gaseous SiI4, name: silicon tetraiodide / r2SCAN-D4//ωB97X-D3(BJ) (remark: not checked against measurements) / AIE (cation rearranges): 8.94 eV / vertical electron affinity: 1.05 eV / EA_ad: 1.96 eV / vertical photodetachment energy of the anion: 2.74 eV
the (11-24) twin boundary in WC-type TaN / r2SCAN / largest interstitial site radius, taken to the nearest atomic centre rather than the atom's surface: 2.03 Å
the gas-phase ligand exchange Al(CH3)2Cl + SiH3N(CH3)2 → Al(N(CH3)2)(CH3)2 + SiH3Cl / ωB97M-V//ωB97X-D3(BJ) (remark: not checked against measurements) / ΔH_rxn at 298 K: 34.0 kJ mol⁻¹ / molar Gibbs energy change on reaction at 100 °C and a pressure of 1 bar: 43.5 kJ mol⁻¹ / molar Gibbs energy change on reaction at 200 °C and a pressure of 1 bar: 46.1 kJ mol⁻¹ / molar Gibbs energy change on reaction at 300 °C and a pressure of 1 bar: 48.6 kJ mol⁻¹ / molar Gibbs energy change on reaction at 400 °C and a pressure of 1 bar: 51.1 kJ mol⁻¹
amorphous In-Ga-Zn-O (In:Ga:Zn = 5:1:3), O atom (bonded to 3 In and 2 Zn; 3.04 Å from the defect) at interstitial H (charge +1; as a hydroxyl; nearest metals In at 2.5 Å, In at 2.6 Å, In at 2.7 Å, In at 2.7 Å and In at 3.0 Å) / r2SCAN (remark: such values missed their lab check; a learned potential made the glass) / oxygen-17 quadrupolar coupling C_Q: 1.37 MHz / η (EFG): 0.64
Zr2InC MAX phase (space group No. 194), after r2SCAN structural relaxation / LAK + Boltzmann transport with a constant mean free path (remark: not checked against measurements) / Δρ⊥/ρ0 (orbital, averaged over three axes, Bλ = 100 T·nm): 1.6 % / Δρ⊥/ρ0 (orbital, averaged over three axes, Bλ = 1000 T·nm): 56 % / orbital Δρ∥/ρ0 averaged over three axes at Bℓ = 100 T·nm: 0.28 % / orbital Δρ∥/ρ0 averaged over three axes at Bℓ = 1000 T·nm: 5.2 %
P42/mnm phase of SnO2 in which molybdenum substitutes for 2.08% of the tin atoms (5.7×10²⁰ dopants per cm³), periodic dopants in the neutral charge state, lattice vectors of the r2SCAN-relaxed undoped host, spin-orbit effects omitted / r2SCAN (remark: not checked against measurements; dopant states pin the Fermi level, so the carrier count is an estimate) / mean energy of the lowest majority-spin Mo d level in the conduction band (above the valence band edge): 2.16 eV / bottom of the lowest majority-spin Mo d level in the conduction band (above the valence band edge): 2.16 eV / top of the lowest majority-spin Mo d level in the conduction band (above the valence band edge): 2.17 eV / lowest majority-spin Mo d-level occupancy in the CB: 92 % / share on Mo of the lowest majority-spin Mo d level in the conduction band: 71 %
SiBrI2* → SiBrI* + I* on the Si/Ti-terminated C54-TiSi2(131) surface (lattice parameters a < b < c) / harmonic transition-state theory on rev-vdW-DF2 (remark: this method missed its lab check on barriers; a bond is so stretched that an adsorbate may be little more than its pieces) / base-10 logarithm of the per-site reverse rate constant in s⁻¹ at 300 °C and unit coverages: 2.5
gas-phase DEA pathway from AuCl(NH3) to Cl plus an Au(NH3)⁻ ion consisting of weakly bound subunits / r2SCAN-D4//ωB97X-D3(BJ) (remark: not checked against measurements) / thermodynamic threshold energy at 0 K: 2.54 eV
activated complex of the bimolecular gas-phase abstraction in which NbF5 and SiH3 react to form NbF4 and SiH3F, reaction path with 2S+1 = 2 / ωB97X-D3(BJ) / magnitude of the imaginary vibrational frequency: 144 1/cm / r(Nb–Si) for the extra bond linking the two reactants: 2.82 Å / Mayer bond index of the additional Nb–Si bond joining the two reactants: 0.48 / q_Hirshfeld (first reactant fragment): -0.16 e / net spin population (α − β) on the first reactant moiety: 0.49
aluminum–xenon neutral-atom pair in isolation, lowest-energy spin-unrestricted solution found / scalar-relativistic r2SCAN / total spin squared ⟨S²⟩ at an interatomic distance of 0.25 Å: 0.75 / total spin squared ⟨S²⟩ at an interatomic distance of 0.3 Å: 0.75 / total spin squared ⟨S²⟩ at an interatomic distance of 0.35 Å: 0.75 / total spin squared ⟨S²⟩ at an interatomic distance of 0.4 Å: 0.76 / total spin squared ⟨S²⟩ at an interatomic distance of 0.45 Å: 8.76 / total spin squared ⟨S²⟩ at an interatomic distance of 0.5 Å: 3.78
CF3CF + F channel of gas-phase C2F5 dissociation, parent molecule: pentafluoroethyl radical / r2SCAN-D4//ωB97X-D3(BJ) (remark: not checked against measurements) / BDE at 0 K: 5.14 eV
gaseous Rh(C2H4)(acac), acac: acetylacetonate / PBE0-D3(BJ)//ωB97X-D3(BJ) / singlet–triplet splitting E(T) − E(S): 32.6 kJ mol⁻¹